Simulation summary

amorphous InGaZnO4 of low density (5.53 g/cm³), Zn atom (bonded to 4 O; 2.77 Å from the defect) at an O vacancy (charge +2; the missing O was bonded to 2 In and 1 Zn; nearest metals Zn at 2.8 Å, In at 2.9 Å, Zn at 3.2 Å, In at 3.3 Å and Ga at 3.6 Å) | r²SCAN (remark: not checked against measurements; a learned potential made the glass; without the cell's charged background, about 0.2 eV higher per unit of positive charge; with the core hole its sign may differ) | initial-state zinc 1s core-electron binding energy minus its mean value in the film without defects 0.27 eV | initial-state ΔBE(Zn 1s) vs. the same atom without the defect 0.29 eV